C on Ga's site in Ga3AlP4 [P-43m] (an ordered alloy) was studied in r2SCAN, where its minimum C–P interatomic distance in charge state +1 equals 1.97 Å, its off-center displacement of C (charge state +1) equals 0.02 Å, its minimum C–P interatomic distance in charge state 0 equals 1.88 Å, its off-center displacement of C (charge state 0) equals 0.41 Å, its minimum C–P interatomic distance in charge state -1 equals 1.82 Å and its off-center displacement of C (charge state -1) equals 0.79 Å.